crystal & symmetry & system & functional & remark & result \\
\hline
α-elemental gallium & - & (010) slab, 15.6 Å slab & r2SCAN & doubtful & density of states within about 0.2 eV of the Fermi energy 0.496 states/eV per atom \\
EuGe2-type barium silicide & - & (11-20) slab, 4.0 Å slab & LDA & - & density of states within about 0.2 eV of the Fermi energy 0.441 states/eV per atom \\
monoclinic Ge1 Hf1 Si3 Ti1 & C2 & (100) slab, 6.5 Å slab & PBEsol & - & density of states within about 0.2 eV of the Fermi energy 0.590 states/eV per atom \\
trigonal Hf1 N3 Ti2 & P-3m1 & (10-10) slab, 7.9 Å slab & AM05 & - & density of states within about 0.2 eV of the Fermi energy 0.497 states/eV per atom \\
orthorhombic Mo1 Nb1 & Cmmm & - & AM05 & - & density of states within about 0.2 eV of the Fermi energy 0.599 states/eV per atom; Fermi-surface average of v$_{F}$ 7.956 10⁵ m/s \\
tetragonal As1 Li1 Mn1 & P4/nmm & (100) slab, 5.7 Å slab & r2SCAN & not the ground state & density of states within about 0.2 eV of the Fermi energy 0.528 states/eV per atom; spin polarisation of the electronic states near the Fermi level 40.07 %; highest spin moment of any atom 3.203 Bohr magnetons \\
Hf2TaS5Se & Cm & sheet, 1 layer & PBE & - & density of states within about 0.2 eV of the Fermi energy 0.297 states/eV per atom \\
monoclinic Cu2 Pd1 Sn1 & P2$_{1}$/m & (010) slab, 8.8 Å slab & r2SCAN & - & density of states within about 0.2 eV of the Fermi energy 0.337 states/eV per atom \\
B2 nickel monoaluminide & Pm-3m & (110) slab, 8.2 Å slab & PBEsol & - & density of states within about 0.2 eV of the Fermi energy 0.506 states/eV per atom \\
ThCr2Si2-type LaCo2P2 & I4/mmm & (101) surface, 3.5 Å film & r2SCAN & - & density of states within about 0.2 eV of the Fermi energy 0.748 states/eV per atom; spin polarisation of the electronic states near the Fermi level -65.71 %; highest spin moment of any atom 0.824 Bohr magnetons \\
orthorhombic Ba1 Cu1 O3 Sr1 & Imm2 & - & PBE & - & density of states within about 0.2 eV of the Fermi energy 0.128 states/eV per atom \\
tetragonal Bi1 O2 Y2 & I4/mmm & (100) slab, 3.9 Å slab & r2SCAN & doubtful & density of states within about 0.2 eV of the Fermi energy 0.379 states/eV per atom \\
MnCo & P-6m2 & (11-20) surface, 6.1 Å film & LDA & doubtful & density of states within about 0.2 eV of the Fermi energy 1.979 states/eV per atom \\
Pb3Si2C & I-4m2 & - & PW91 & - & density of states within about 0.2 eV of the Fermi energy 0.208 states/eV per atom \\
rhombohedral Ag3 Au1 & R-3m & (11-20) slab, 7.2 Å slab & BLYP & doubtful & density of states within about 0.2 eV of the Fermi energy 0.280 states/eV per atom \\
orthorhombic Co1 Cu1 Fe2 & Pmmm & (110) slab, 4.2 Å slab & PBE & - & density of states within about 0.2 eV of the Fermi energy 1.152 states/eV per atom; spin polarisation of the electronic states near the Fermi level -68.69 %; highest spin moment of any atom 2.731 Bohr magnetons \\